First-principles data

According to r²SCAN, AlPd$_8$V$_2$ [C2/m, #12] has a nearest-neighbour Pd–Al distance of 2.65 Å and a nearest-neighbour V–Pd distance of 2.66 Å.

At the r²SCAN level, AuBa$_3$Sr$_2$ [Immm, #71] shows a D$_{calc}$ of 3.89 g/cm^3.

At the HSE06 level, F$_5$Fe$_3$O [P2$_1$, #4] shows a calculated band gap of 1.9 eV.

According to HSE06, BaF$_7$MgTi [P2$_1$/c, #14] has a largest sphere-integrated Ti moment magnitude of 0.70 μB.

At the r2SCAN+rVV10 level, RbTlNpBr6 [P-31c] shows an effective mass of electrons of 14.00 m₀.

At the r²SCAN level, Pd$_6$RhV$_2$ [C2/m, #12] shows a cell volume per atom of 14 Å^3/atom.

According to r²SCAN, Ca6Pd2AuN [P21/c] has a density of states at the Fermi level with spin-orbit coupling of 0.42 per eV per atom.

According to r²SCAN, Al$_2$Pt$_5$Si [Pbam, #55] has an absorption cross section per unit volume of a small sphere in water from 400 to 700 nm of 16 μm²/μm³ and an absorption cross section per unit volume of a small sphere in water from 700 to 1350 nm of 4.9 μm²/μm³.

At the r2SCAN+rVV10 level, HfTeS [P3m1] shows a 5d-projected local density of states at the Fermi level per eV per hafnium atom of 0.071, a 5s-projected local density of states at the Fermi level per eV per tellurium atom of 0.001, a 5p-projected local density of states at the Fermi level per eV per tellurium atom of 0.013 and a 3p-projected local density of states at the Fermi level per eV per sulfur atom of 0.017.

According to r²SCAN, Pd7InSe2 [I4/mmm] has an average Bader volume of Pd of 17.2 Å3, an average Bader volume of In of 14.8 Å3 and an average Bader volume of Se of 16.9 Å3.

According to r²SCAN, Ag$_7$Al$_2$Ga$_2$ [Imm2, #44] has a hyperbolic spectral bandwidth Δ(ħω) of 0.00 eV and a ⟨ε$_2$^inter⟩ (800–2500 nm) of 41.

At the r2SCAN+rVV10 level, K$_2$NpSe$_4$Y [P2/m, #10] shows a N$_V$ (300 K) of 5.8e+19 per cm³, a VB1–VB2 splitting in the spin channel of the VBM of 0.16 eV and a depth of the opposite-spin valence-band top below the VBM of 1.65 eV.

According to r²SCAN, In$_4$PdPt$_2$ [R-3m, #166] has a Pd-site V$_{zz}$ of -13.1 ×10²¹ V/m², an EFG asymmetry (Pd) of 0.00, a Pd quadrupolar coupling constant C$_Q$ (absolute value) of 209 MHz and a maximum palladium nuclear quadrupole resonance (NQR) frequency of 62.6 MHz.

At the r2SCAN+rVV10 shifted to the HSE06 gap level, C$_{26}$H$_{32}$B$_2$N$_2$P$_2$ [P-1, #2] shows a refractive index n at 18° from [100] (λ = 589 nm) of 1.63, a RI at 589 nm (26° from the c axis) of 1.85 and a refractive index for 589 nm light polarised at an angle of 37° to the b-axis of 1.91.

According to r²SCAN, ScPdAgZn [F-43m] has a nearest-neighbour Ag–Zn distance of 2.78 Å and a nearest-neighbour Sc–Pd distance of 2.78 Å.

At the HSE06 level, F$_6$InNb [R-3m, #166] shows a calculated direct band gap of 3.87 eV and a calculated band gap including spin-orbit coupling of 3.84 eV.

According to r2SCAN+rVV10 shifted to the HSE06 gap, C$_8$H$_7$NdO$_9$ [P-1, #2] has a long-wavelength limit of the optical refractive index n$_∞$ of 1.68, an ε$_{inf}$ of 2.82, an index of refraction at 589 nm of 1.70, a long-wavelength refractive-index anisotropy of 0.114, a birefringence value (Δn) at λ = 589 nm of 0.120 and a reciprocal dispersive power of 55.

According to r2SCAN+rVV10, C$_{30}$H$_{24}$MnN$_4$O$_8$ [P-1, #2] has a Mn magnetic moment of 4.20 μB.

At the HSE06 level, Ca$_3$Ni$_2$O$_7$ [Cmc2$_1$, #36] shows a m$_e$* (lightest direction) of 0.26 m₀, an electron effective mass along the heaviest direction of 18 m₀, an electron DOS effective mass of 0.50 m₀, an effective density of states for electrons at T = 300 K of 8.8e+18 per cm³, a hole mass of 1.6 m₀ and an effective mass of holes m$_h$ along the lowest-mass direction of 1.1 m₀.

According to HSE06, CrSSe [P-3m1, #164] has a calculated direct band gap of 0.76 eV.

According to r²SCAN, BiFO [R-3m, #166] has a calculated band gap of 3.5 eV. As measured, BiFO (P4/nmm) has a band gap of 3.6 eV (approximate value).

At the r²SCAN level, Al$_8$Ir$_2$Rh [Immm, #71] shows a nearest-neighbour Ir–Al distance of 2.58 Å and a nearest-neighbour Rh–Al distance of 2.61 Å.

According to r²SCAN, MnNi$_4$Zn$_3$ [R-3m, #166] has a G of 67.4 GPa, a tensile modulus of 178 GPa, a negative ratio of transverse to axial strain of 0.32, a D$_{calc}$ of 8.58 g/cm^3, a bulk modulus of elasticity of 164 GPa and a universal anisotropy index A^U of 3.4.

At the r2SCAN+rVV10 level, C$_4$H$_7$CdIN$_2$OS$_2$ [P2$_1$/c, #14] shows an energy separation ΔE to the next valence band of 0.00 eV.